First-principles data

Ba$_{3}$InS$_{4}$Cl (space group I4/mcm) / r²SCAN+rVV10 / formation energy from the elements -2.14 eV per atom
TlNbCl$_{6}$ (space group R$\bar{3}$) / r²SCAN+rVV10 / formation energy from the elements -1.52 eV per atom
LiPdPtZn (space group F-43m) / r2SCAN meta-GGA / formation energy from the elements -0.62 eV per atom
K2MoO2S2 (space group C2/c) / r²SCAN+rVV10 / formation energy from the elements -1.72 eV per atom
Hf3InC (space group Pm-3m) / r2SCAN meta-GGA / formation energy from the elements -0.55 eV per atom
Ca$_{2}$Tl$_{8}$N (space group P$\bar{3}$m1) / r²SCAN+rVV10 / formation energy from the elements -0.30 eV per atom
1T-GeTe2 (space group P-3m1) / r²SCAN+D4 / formation energy from the elements 0.09 eV per atom
NaSc4Se5 (space group P63/mmc) / r²SCAN+rVV10 / formation energy from the elements -1.85 eV per atom
Na3BO3 (space group Cmcm) / r2SCAN meta-GGA / formation energy from the elements -2.14 eV per atom
HgSbO3 (space group P-31m) / r2SCAN meta-GGA / formation energy from the elements -1.18 eV per atom
VO$_{2}$(ClO$_{2}$) (space group C2) / r2SCAN meta-GGA / formation energy from the elements -1.29 eV per atom
SiSeS (space group Cmmm) / HSE06 hybrid DFT / formation energy from the elements -0.64 eV per atom